Formula & observed & Theory & Orientation-averaged shear modulus G [GPa] & Tensile modulus (isotropic) [GPa] & Isotropic Poisson's ratio & Elastic stiffness coefficient c11 [GPa] & Elastic stiffness coefficient c12 [GPa] & Elastic stiffness coefficient c13 [GPa] \\
\hline
cubic sodium sulfide & C11 = 81.4 GPa (antifluorite), C12 = 33.4 GPa (antifluorite) & revTPSS & 17.9 & 44.2 & 0.236 & 53.5 & 15.1 & 15.1 \\